First-principles data

formula	method	remark	DC electrical resistivity at 300 K in the Kubo–Greenwood formalism [μΩ·cm]
non-crystalline Mo68Ta26Si6	DFT (r2SCAN)	a learned potential made the glass; some cells are partly ordered	121
non-crystalline Zr61Y39	DFT (r2SCAN)	a learned potential made the glass; some cells are partly ordered	193